| Crystal | Space group | Case | measured | Theory | Remark | Result |
|---|---|---|---|---|---|---|
| lanthanum-doped GaN, hexagonal BN-like polymorph with planarity enforced, 16.7% cation-site doping | - | clamped to the wurtzite phase's (0001) plane at -2% biaxial strain, one quasi-random Ga40La8N48 cell | - | PBEsol | the same calculation in HSE06 missed its lab check | theoretical band gap (counting any defect levels) 0.89 eV |
| polar orthorhombic (Pca21) HfO2 with Zr on 50% of the cation sites, with the dopants filling adjacent cation planes in turn, normal to the polar phase's c axis | - | stress-free, Hf16Zr16O64 cell, uniform polarization reversal with the polar and spacer layers swapping roles | - | HSE06 on r2SCAN+rVV10 geometries | another path to the same state is lower | theoretical band gap (at the transition state) 6.28 eV |
| HfO2 (Pca2₁) doped with Te at 6.25% of the cation sublattice | - | stress-free, one quasi-random Hf30Te2O64 cell | - | HSE06 on r2SCAN+rVV10 geometries | not checked against measurements | theoretical band gap (counting any defect levels) 4.85 eV |
| 180° polarization domain wall on (10-10) in wurtzite-structure CuBr | - | the zigzag inversion boundary IDB*, at -3% biaxial strain across the polar axis | - | HSE06 on r2SCAN+rVV10 geometries | not checked against measurements; small changes of the gap are unreliable | theoretical band gap (of a single domain, on the supercell's k-mesh) 2.21 eV; theoretical band gap (with the walls, on the supercell's k-mesh) 2.13 eV; VBM shift relative to a single domain -0.04 eV; conduction band offset relative to a single domain -0.12 eV |
| gadolinium-doped Hf0.5Zr0.5O2, monoclinic P21/c polymorph, 6.25% cation-site substitution, 1.56% of O sites vacant as compensation | - | clamped to the polar phase's (001) plane at 0% biaxial strain, in its own lowest orientation, one quasi-random Hf15Zr15Gd2O63 cell | - | r2SCAN+rVV10 | not checked against measurements; 4f levels left out | theoretical band gap (counting any defect levels) 4.24 eV |
| Hf0.5Zr0.5O2 (Pca2₁) doped with Ce at 6.25% of the cation sublattice | - | (111) film at 0% biaxial strain, one quasi-random Hf15Zr15Ce2O64 cell | - | HSE06 on r2SCAN+rVV10 geometries | not checked against measurements | theoretical band gap (counting any defect levels) 3.99 eV |
| α-PbO2-type TiO2 co-doped with 1 Y on Ti sites and 1 Cl on O sites in 8 formula units | - | lowest arrangement found, stress-free, space group P1 | - | HSE06 on r2SCAN+rVV10 geometries | not checked against measurements; the α-PbO2-type cell is partly reconstructed; functionals give different forms of the α-PbO2-type cell; the α-PbO2-type cell's phonons weren't tested | theoretical band gap 4.14 eV |
| a parallel bilayer of H-MoTe2 in AbA BcB stacking | - | under a vertical pressure of 8 GPa, sites lettered from the bottom, anions in capitals | - | HSE06 on r2SCAN+rVV10 geometries | not checked against measurements | theoretical band gap 0.55 eV |
| bilayer SnS2 (antiparallel, AbC AcB stacking) | - | under a vertical pressure of 1 GPa, sites lettered from the bottom, anions in capitals | - | HSE06 on r2SCAN+rVV10 geometries | not checked against measurements | theoretical band gap 2.33 eV |
| P21/c Hf0.5Zr0.5O2 co-doped with 12.5% Gd and 6.25% Ce on the cation sublattice, charge-compensated by vacancies on 3.12% of O sites | - | stress-free, one quasi-random Hf13Zr13Gd4Ce2O62 cell | - | HSE06 on r2SCAN+rVV10 geometries | not checked against measurements; 4f levels left out | theoretical band gap (counting any defect levels) 3.51 eV |
| monoclinic (P21/c) Hf0.5Zr0.5O2 with La on 6.25% of the cation sites and compensating vacancies on 1.56% of the O sites | - | clamped to the polar phase's (001) plane at 0% biaxial strain, in its own lowest orientation, one quasi-random Hf15Zr15La2O63 cell | - | HSE06 on r2SCAN+rVV10 geometries | not checked against measurements | theoretical band gap (counting any defect levels) 5.07 eV |
| layered hexagonal (held flat) GaN with Sc on 45.8% of the cation sites | - | stress-free, one quasi-random Ga26Sc22N48 cell | - | r2SCAN+rVV10 | the same calculation in HSE06 missed its lab check | theoretical band gap (counting any defect levels) 1.97 eV |
| Hf0.5Zr0.5O2 (Pca2₁) doped with Si at 6.25% of the cation sublattice | - | stress-free, one quasi-random Hf15Zr15Si2O64 cell | - | HSE06 on r2SCAN+rVV10 geometries | not checked against measurements | theoretical band gap (counting any defect levels) 5.63 eV |
| 5-layer stack of BN in Ab Bc Ab Bc Ab stacking | - | sites lettered from the bottom, anions in capitals | - | HSE06 on r2SCAN+rVV10 geometries | not checked against measurements | theoretical band gap 5.66 eV |
| Lu-doped zinc-blende GaN (4.17% of cations replaced) | - | stress-free, one quasi-random Ga46Lu2N48 cell | - | LDA | the same calculation in HSE06 missed its lab check | theoretical band gap (counting any defect levels) 2.01 eV |
| magnesium-doped wurtzite ZnO (8.33% of cation sites) | - | stress-free, one quasi-random Zn44Mg4O48 cell, lowest unconstrained path found for polarization reversal in 48 formula units | - | HSE06 on r2SCAN+rVV10 geometries | - | theoretical band gap (at the transition state) 2.77 eV |
| Pca21-phase HfO2 in which Zr fills adjacent cation planes normal to a in turn, on 75% of the cation sites | - | stress-free, Zr24Hf8O64 cell | - | HSE06 | - | theoretical band gap (counting any defect levels) 5.66 eV |
| P21/c ZrO2 with 6.25% of the cations replaced by Ce | - | clamped to the polar phase's (001) plane at 0% biaxial strain, in its own lowest orientation, one quasi-random Zr30Ce2O64 cell | - | HSE06 on r2SCAN+rVV10 geometries | not checked against measurements | theoretical band gap (counting any defect levels) 4.17 eV |
| perovskite SrTiO3:Ba (1 Ba_Sr per 4 f.u.) | - | (001) film at +1% biaxial strain, space group Pmm2 | - | r2SCAN+rVV10 | not checked against measurements; for one orientation of the dopants | theoretical band gap 2.44 eV |
| antipolar orthorhombic (Pbca) HfO2 with Ce on 6.25% of the cation sites | - | clamped to the polar phase's (111) plane at +2% biaxial strain, in its own lowest orientation, one quasi-random Hf30Ce2O64 cell | - | HSE06 on r2SCAN+rVV10 geometries | not checked against measurements | theoretical band gap (counting any defect levels) 3.92 eV |
| wurtzite Al0.67Sc0.33N with Be on 12.5% of the cation sites and compensating vacancies on 4.17% of the N sites | - | stress-free, one quasi-random Al26Sc16Be6N46 cell | - | r2SCAN | the same calculation in HSE06 missed its lab check | theoretical band gap (counting any defect levels) 1.85 eV |
| (Sc, Ta) co-doped rutile TiO2 with 2 Sc and 2 Ta on Ti sites in 8 formula units | - | lowest arrangement found, stress-free, space group Imma | - | HSE06 on r2SCAN+rVV10 geometries | not checked against measurements | theoretical band gap 3.76 eV |
| rutile TiO2 | P42/mnm | - | band gap 3.05 eV (rutile, crystalline) | HSE06 on r2SCAN+rVV10 geometries | - | theoretical band gap 3.40 eV |
| t-phase (P42/nmc) ZrO2 with Si dopants on 12.5% of cation sites filling adjacent cation planes in turn, planes normal to b in the polar phase | - | stress-free, Zr28Si4O64 cell | - | HSE06 | not checked against measurements | theoretical band gap (counting any defect levels) 5.57 eV |